DFT results

Q: What does r²SCAN give for Fe on Ir's site at the coherent twin boundary on (111) in iridium [Fm$\bar{3}$m] (remark: this method missed its lab check)?
A: The Δγ per 1% of sites (dilute random solution estimate) is -7.8 mJ/m².

Q: What does r²SCAN give for Mn on Rh's site at the intrinsic stacking fault on (111) in elemental rhodium [Fm$\bar{3}$m] (remark: this method missed its lab check)?
A: The Δγ per 1% of sites (dilute random solution estimate) is -9.9 mJ/m².

Q: What does r²SCAN give for Fe on Au's site at the coherent twin boundary on (111) in Au [Fm-3m] (remark: this method missed its lab check; an electronic state is unsure)?
A: The Δγ per 1% of sites (dilute random solution estimate) is 0.8 mJ/m².

Task: estimate the r²SCAN result for Mn on Ru's site at the intrinsic stacking fault on (111) in Ru [Fm-3m] (remark: this method missed its lab check).
Answer: Δγ per 1% of sites (dilute random solution estimate) 9.2 mJ/m²

Q: What does r²SCAN give for Cd on Zr's site at the I2 stacking fault on (0001) in zirconium [P6$_{3}$/mmc] (remark: this method missed its lab check)?
A: The Δγ per 1% of sites (dilute random solution estimate) is -12.5 mJ/m².

Task: estimate the r²SCAN result for Mn on Ti's site at the I2 stacking fault on (0001) in titanium [P6$_{3}$/mmc] (remark: this method missed its lab check; this method probably overstates the magnetism).
Answer: Δγ per 1% of sites (dilute random solution estimate) -12.3 mJ/m²

Task: estimate the r²SCAN result for Ta on Cu's site at the extrinsic stacking fault on (111) in copper [Fm$\bar{3}$m] (remark: this method missed its lab check).
Answer: Δγ per 1% of sites (dilute random solution estimate) -0.4 mJ/m²

Task: estimate the r²SCAN result for Ga on Pt's site at the intrinsic stacking fault on (111) in platinum [Fm$\bar{3}$m] (remark: this method missed its lab check).
Answer: Δγ per 1% of sites (dilute random solution estimate) -3.6 mJ/m²